{"compound": "gaseous Zn(NMe2)", "system": "name: (dimethylamido)zinc", "method": "ωB97M-V without VV10//ωB97X-D3(BJ)", "remark": "not checked against measurements", "mean static electronic polarizability [Å³]": 11.0}